At the ωB97X-D3(BJ) level, gaseous Mo(NtBu)H2⁻ (quartet, anion of: (tert-butylimido)dihydridomolybdenum) shows a Hirshfeld atomic charge of Mo of 0.09 e, a NtBu Hirshfeld charge of -0.56 e, a charge from Hirshfeld population analysis on each terminal H bound to the central Mo of -0.27 e, a Hirshfeld spin population ρ_spin(Mo) of 2.83, a Hirshfeld ρ_spin(NtBu) of 0.08 and a Hirshfeld spin population ρ_spin of each single-atom H substituent on the central Mo of 0.04.
At the ωB97X-D3(BJ) level, gaseous MoCp(CO)3⁺ (singlet, cation of: tricarbonyl(cyclopentadienyl)molybdenum) shows a Hirshfeld atomic charge of Mo of 0.49 e, a net Hirshfeld charge on the C₅H₅ ligand of 0.29 e, a minimum Hirshfeld fragment charge of one carbonyl ligand of 0.05 e and a highest Hirshfeld charge on any carbonyl ligand of 0.08 e.
At the ωB97X-D3(BJ) level, gaseous MoOF3⁺ (singlet, cation of: trifluorooxomolybdenum) shows a Hirshfeld atomic charge of Mo of 1.39 e, a Hirshfeld atomic charge of O of -0.12 e and a Hirshfeld partial charge on each fluorine atom of -0.09 e.
At the ωB97X-D3(BJ) level, gaseous MoF2(OH)⁺ (triplet, cation of: difluoro(hydroxo)molybdenum) shows a Hirshfeld atomic charge of Mo of 1.23 e, a lowest net atomic charge on F from Hirshfeld population analysis of -0.15 e, a most positive fluorine Hirshfeld atomic charge of -0.14 e, a total Hirshfeld charge on the hydroxido ligand of 0.07 e, a Hirshfeld spin population ρ_spin(Mo) of 1.84 and a min. Hirshfeld spin on one F atom of 0.07.
According to ωB97X-D3(BJ), gaseous Mo(C4H6)(CO)⁺ (doublet, cation of: (butadiene)(carbonyl)molybdenum) (remark: a ground state's spin is unsure) has a Hirshfeld atomic charge of Mo of 0.77 e, a Hirshfeld charge on the butadiene ligand of 0.19 e, a total Hirshfeld charge of the carbon monoxide ligand of 0.04 e, a Hirshfeld spin population ρ_spin(Mo) of 0.92, a Hirshfeld spin population on the butadiene ligand of 0.05 and an unpaired spin population on the carbon monoxide ligand from Hirshfeld analysis of 0.03.
According to ωB97X-D3(BJ), gaseous MoBr(CO)4 (name: bromotetracarbonylmolybdenum) has a Hirshfeld atomic charge of Mo of 0.34 e, a Hirshfeld atomic charge of Br of -0.25 e, a minimum Hirshfeld fragment charge of one carbonyl ligand of -0.06 e, a highest Hirshfeld charge on any carbonyl ligand of 0.03 e, a Hirshfeld spin population ρ_spin(Mo) of 0.59 and a Hirshfeld spin population ρ_spin(Br) of 0.08.
According to ωB97X-D3(BJ), gaseous Mo(NH2)2⁺ (quartet, cation of: diamidomolybdenum) has a Hirshfeld atomic charge of Mo of 0.95 e, a Hirshfeld partial charge of each amido group of 0.03 e, a Hirshfeld spin population ρ_spin(Mo) of 2.91 and a Hirshfeld spin population ρs of each NH₂ ligand of 0.05.
At the ωB97X-D3(BJ) level, gaseous MoCl4(NCMe)⁺ (doublet, cation of: (acetonitrile)tetrachloromolybdenum) shows a Hirshfeld atomic charge of Mo of 0.75 e, a lowest net atomic charge on Cl from Hirshfeld population analysis of -0.02 e, a most positive chlorine Hirshfeld atomic charge of 0.01 e, a Hirshfeld charge on the acetonitrile ligand of 0.30 e, a Hirshfeld spin population ρ_spin(Mo) of 0.76 and a min. Hirshfeld spin on one Cl atom of 0.01.